Task: estimate the ωB97M-V//ωB97X-D3(BJ) result for an intermediate of the gas-phase ligand exchange Zr(N(CH3)2)4 + SiH2Cl2 → Zr(N(CH3)2)3Cl + SiH2ClN(CH3)2 (singlet, with both the old and the new bonds) (remark: not checked against measurements).
Answer: enthalpy at 298 K relative to the separated reactants -59.7 kJ/mol

Task: estimate the ωB97M-V//ωB97X-D3(BJ) result for the reactant complex of the gas-phase abstraction Ti(N(CH3)2)2Cl2 + CH3 → Ti(CH3NCH2)(N(CH3)2)Cl2 + CH4 (doublet) (remark: not checked against measurements).
Answer: enthalpy at 298 K relative to the separated reactants -5.2 kJ/mol